{"compound": "fifth transition state in the aqueous cleavage of the Si-N bond of Si(NH2)2(OH)-N(SiH3)2 (a cluster model of silicon nitride) by HF with H3PO4", "system": "3 further explicit waters, etchant at 1 mol/L, its parts already together, associative path; at this point: Si-O forms", "method": "ωB97M-V/SMD//B3LYP-D4", "Si(central)–N(leaving) Wiberg index": 0.69, "IAO partial charge of the central Si [e]": 1.82, "IAO charge q(N) of the leaving atom [e]": -1.34, "Wiberg bond index of the forming Si–O bond": 0.11}
{"compound": "CaAg₂", "space_group": "#74", "method": "LAK", "remark": "not checked against measurements", "areal ballistic conductance for transport normal to the (001) plane [×10¹⁵ S/m²]": 0.479, "areal ballistic conductance for transport normal to the (100) plane [×10¹⁵ S/m²]": 0.549, "areal ballistic conductance for transport normal to the (010) plane [×10¹⁵ S/m²]": 0.414, "areal ballistic conductance for transport normal to the (110) plane [×10¹⁵ S/m²]": 0.544, "areal ballistic conductance for transport normal to the (101) plane [×10¹⁵ S/m²]": 0.543, "areal ballistic conductance for transport normal to the (011) plane [×10¹⁵ S/m²]": 0.446}
{"compound": "4H-SiC", "space_group": "#186", "system": "B-Ge pair (B_C–Ge_Si), 4H polytype, charge 0, spin 1/2, on the hexagonal site of Si and the quasi-cubic site of C, about C1 symmetry, nucleus: C with 4 Si at 1.89 to 1.90 Å, 3.04 Å from the atom with the most spin", "method": "HSE06", "isotropic ¹³C hyperfine coupling constant [MHz]": 18.6, "b(¹³C) (where A∥ = a + 2b) [MHz]": 11.7, "local spin population from Voronoi analysis [electrons]": 0.106, "integrated s spin density inside the atomic PAW sphere [electrons]": 0.005, "site-projected net spin of p character (PAW sphere) [electrons]": 0.064}
{"compound": "single Ag adatom at a close-packed step of Pt(100)", "method": "transition-state theory on r2SCAN+rVV10", "remark": "this method missed its lab check on barriers; the program warned about an electronic state", "hopping rate per path for step descent at 25 °C [s⁻¹]": 16, "hopping rate per path for step descent at 100 °C [s⁻¹]": 2800, "hopping rate per path for step descent at 250 °C [s⁻¹]": 1e+06, "hopping rate per path for step descent at 400 °C [s⁻¹]": 2.7e+07}
{"compound": "the reaction 1/2 [Cu(iPr-amd)]2(g) + 1/2 Al(C2H5)3(g) → Cu(s) + 1/2 Al(iPr-amd)(C2H5)2(g) + 1/2 HiPr-amd(g) + 1/2 C2H4(g)", "system": "HiPr-amd: N,N'-diisopropylacetamidine, iPr-amd: N,N'-diisopropylacetamidinate", "method": "ωB97M(2) with measured sublimation enthalpies", "remark": "the same calculation in ωB97M-V missed its lab check", "enthalpy of reaction at 298 K [eV]": -0.58}
{"compound": "Ni₂Al₃", "space_group": "#164", "system": "Ge on the Ni site (Ge_Ni)", "method": "optB86b-vdW on r2SCAN geometries", "remark": "not checked against measurements", "heat of solution of germanium (references: bulk Ge and bulk Ni) [eV]": 2.04}
{"compound": "dehydrated amorphous SiO₂ with strained, exposed Si sites and 1.4 free OH/nm²", "system": "N atom (bonded to H, C and Si; accepting an H bond from O, donating an H bond to O) of intact adsorbed SiH2(NHtBu)2, coverage 0.69 per nm²", "method": "HSE06 ΔSCF on r2SCAN+rVV10 geometries", "remark": "its lab check passed, but had no case like this; one small patch, and a learned potential made the glass; the surface is metastable, as it has a lower form", "N 1s binding energy (referenced to the vacuum level of the adsorbate-free surface, calibrated to one measured line) [eV]": 404.77}
{"compound": "extra Sb atom in methyl-doped organosilicate glass (SiCOH) at one CH3 to three Si", "system": "mean over cells' lowest sites", "method": "HSE06 on r2SCAN geometries", "remark": "not checked against measurements; the glass is a bond-switching model", "(+2/+1) thermodynamic transition level above the valence band edge [eV]": 1.25, "(+1/0) thermodynamic transition level above the valence band edge [eV]": 3.15, "(0/-1) thermodynamic transition level above the valence band edge [eV]": 5.61}
{"compound": "reaction O₃* → O₂* + O* on Ir(211) precovered with 1.6 hfac per nm²", "system": "1.82 nm² cell, hfac: hexafluoroacetylacetonate", "method": "harmonic transition-state theory on RPBE//rev-vdW-DF2", "remark": "a stray imaginary mode, so a lower structure may lie near; no saddle was found on the path; may be too fast, as any rise to the separated fragments isn't counted", "log10(k_rev/s⁻¹) at 300 °C, per site at unit coverages": -12.2}
{"compound": "hexagonal La₂O₃", "system": "Bi on the La site (Bi_La), net spin 1 μB at charge +1 and 0 μB at charge 0", "method": "DD-r2SCAN", "remark": "one charge is never the lowest (negative U)", "ΔQ (+1/0) [amu^½ Å]": 2.26, "maximum displacement of any atom between the q = +1 and q = 0 geometries [Å]": 0.13}
{"compound": "C", "space_group": "#227", "system": "Be-vacancy pair (Be_C–V_C), net spin 0 μB at charge 0 and 1 μB at charge -1", "method": "DD-r2SCAN", "remark": "such values missed their lab check", "emission FWHM at 0 K for hole capture in charge state -1 [eV]": 0.23}
{"compound": "HfZrO₄", "space_group": "#7", "system": "Ag on the Hf site (Ag_Hf), net spin 2 μB at charge +1 and 1 μB at charge 0, in a metastable form at charge 0", "method": "DD-r2SCAN", "remark": "the same atoms are lower as another defect", "ΔQ (+1/0) [amu^½ Å]": 2.95, "maximum displacement of any atom between the q = +1 and q = 0 geometries [Å]": 0.15}
{"compound": "alpha-Al2O3", "space_group": "R-3c", "system": "Rh on Al's site, charge -2, spin 1, about C3 symmetry, nucleus: Al with 6 O at 1.78 to 2.00 Å, 3.59 Å from the atom with the most spin, mean of 3 alike", "method": "r2SCAN on HSE06 geometries", "²⁷Al quadrupolar coupling constant [MHz]": -6.27, "local spin population from Voronoi analysis [electrons]": 0.002}
{"compound": "Ruddlesden-Popper Sr4Ti3O10", "system": "(001) film clamped to the lattice of LaNiO3, space group Cmce, the ideal Ruddlesden-Popper cell's axes a ≤ b, single domain at 0 K and fixed strain", "method": "r2SCAN+rVV10 with PBEsol's Born charges and ε∞", "remark": "this method missed its lab check; the Ruddlesden-Popper cell can't hold tilts that may lower it", "avg. static dielectric constant κ": 67.4, "static k value in the film thickness direction": 53.5, "static dielectric constant along a": 74.4, "static dielectric tensor component ε_bb": 74.4, "total (ionic + electronic) dielectric constant in the c direction": 53.5}
{"compound": "hydroxylated monoclinic ZrO2(-111), with 4.5 bridging OH per nm²", "system": "C atom (bonded to 3 H and C; one of 3 alike) of intact adsorbed dicobalt hexacarbonyl tert-butylacetylene, coverage 0.75 per nm²", "method": "HSE06 ΔSCF on r2SCAN+rVV10 geometries", "remark": "its lab check passed, but had no case like this; at best metastable, as a reacted form is lower; less sure, as electrons probably drifted into a level that the hole pulls down", "C 1s binding energy (referenced to the vacuum level of the adsorbate-free surface, calibrated to one measured line) [eV]": 289.69}
{"compound": "indium gallium oxide (amorphous, 1 In per 2 Ga)", "system": "Ga atom (neighbours O at 1.86, 1.92, 2.11 and 2.25 Å; H at 1.53 Å; nearest metal Ga at 2.85 Å; 1.53 Å from the defect) at an O vacancy holding two H (charge 0; as two H on metals; the missing O was bonded to 2 In and 1 Ga; nearest metals Ga at 1.9 Å, Ga at 2.7 Å, In at 2.9 Å, Ga at 3.2 Å and In at 3.3 Å)", "method": "LAK on r2SCAN geometries", "remark": "such values missed their lab check; a learned potential made the glass", "C_Q(⁷¹Ga) [MHz]": -43.0, "EFG asymmetry parameter η": 0.51}
{"compound": "(2×1)-reconstructed Si(100) surface with each dimer atom capped by a single H", "system": "etch step (*Si)2(*SiH)SiH + F2(g) → (*Si)2SiHF + *SiHF (F2 breaking the Si-Si dimer bond; biaxially strained by -2%), 1.14 nm² cell", "method": "HSE06-D3(BJ)//r2SCAN+rVV10", "remark": "not checked against measurements; the molecule's second half may instead land elsewhere or escape", "ΔE (separated reactants → product) [eV]": -7.64}
{"compound": "glassy Nb₂O₅", "system": "reaction Nb-O + HF → Nb-F + H-O of one molecule with one Nb-O bond, at one 2 Å bond picked as typical, with the attacked Nb bonded to 6 O, and the leaving O to 2 Nb at an angle of 163° to the bond", "method": "PBE0-D3(BJ) on r2SCAN+rVV10 geometries", "remark": "a learned potential made the glass", "calculated band gap at Γ of the host cell before the molecule is added [eV]": 5.09, "calculated E_g (supercell, Γ, pre-reaction complex) [eV]": 5.10}
{"compound": "polar α-In₂Se₃-type monolayer Al₂Se₃ covered with a monolayer of SnS₂", "system": "1×1 on 1×1 cells, the polar layer strained to fit, the polar layer's dipole away from SnS2, which lies on its sixfold side", "method": "rev-vdW-DF2", "remark": "not checked against measurements", "VB edge position relative to E_vac on the upper side [eV]": -6.533, "conduction-band minimum (CBM) measured from the upper-surface vacuum level [eV]": -5.456}
{"compound": "O vacancy near the polar 4H-SiC/SiO₂ interfaces (model 3)", "system": "1.1 Å into the amorphous SiO2 from interface 1, the Si face, (0001), of 4H-SiC against SiO2, at a site bonded to 2 Si", "method": "TASK", "remark": "one site in one model; shallow levels aren't counted", "thermodynamically stable charge state with E_F at the 4H-SiC valence band maximum [e]": 2, "stable charge state for E_F at the 4H-SiC conduction band minimum [e]": 0.00}
{"compound": "GaN(101̄0) (bare)", "system": "band of the antisymmetric Ga-N stretch of N bonded to three Ga and Hf (the 3rd highest in wavenumber of 3 such; one mode per cell) at the reacting site after the step HfCl4 → HfCl3* + Cl*, 1.0 nm² cell", "method": "rev-vdW-DF2", "remark": "not checked against measurements; the product may have lower forms; less sure, as it couples to atoms that were held", "infrared band strength per cell for out-of-plane polarisation [km/mol]": 5.7}
{"compound": "gaseous CH2FCN", "system": "name: fluoroacetonitrile", "method": "G0W0@ωB97X-D3(BJ)//ωB97X-D3(BJ)", "binding energy of occupied level 1, counted from the highest, with levels of like energy grouped [eV]": 13.1, "binding energy of occupied level 2, counted from the highest, with levels of like energy grouped [eV]": 13.4, "binding energy of occupied level 3, counted from the highest, with levels of like energy grouped [eV]": 13.9, "binding energy of occupied level 4, counted from the highest, with levels of like energy grouped [eV]": 14.9, "binding energy of occupied level 5, counted from the highest, with levels of like energy grouped [eV]": 15.3, "binding energy of occupied level 6, counted from the highest, with levels of like energy grouped [eV]": 18.7}
{"compound": "isolated Ti adatom at the B-type step (triangular microfacet) on Pd(111)", "method": "transition-state theory on PBEsol", "remark": "the same calculation in r2SCAN+rVV10 missed its lab check on barriers; the adatom is metastable, as it's lower once it enters or rearranges the surface; the program warned about an electronic state; only a scale, as the barrier is under 3 kT", "k_terrace per path for hopping (T = 400 °C) [s⁻¹]": 3.7e+11}
{"compound": "bare Ta(110)", "system": "C atom (in C6H18N3Ti; bonded to 3 H and N; C-N 1.44 Å) of the adsorbed product of the step Ti(NMe2)4 → Ti(NMe2)3* + NMe2*, coverage 0.81 per nm²", "method": "PBEsol ΔSCF on r2SCAN+rVV10 geometries", "remark": "not checked against measurements; the product may have lower forms; the hole is probably overscreened in this small cell", "core-level C 1s binding-energy shift (relative to C bonded to 3 H and N in gaseous Ti(NMe2)4, a mean over 8 such atoms, after adding the adsorbate-free surface's work function) [eV]": -0.34}